Computed values

Formula	Symmetry	Case	Theory	min. optical phonon freq. at Γ (imag. as negative) [1/cm]
rhombohedral In4GaP2Sb3	R3m	+2.4% biaxial strain in the (0001) plane, other dimensions held	r²SCAN	29.52